When KNa2Sb [Fm-3m] is calculated with GGA-PBEsol, the lattice constant a is 7.686 Å, the density is 3.025 g/cm³, the mean distance to the nearest neighbour is 3.328 Å, the shortest distance from K to its first shell of neighbours is 3.328 Å and the longest distance from K to its first shell of neighbours is 3.328 Å. In experiments on it, a = 7.727 Å (X-ray diffraction).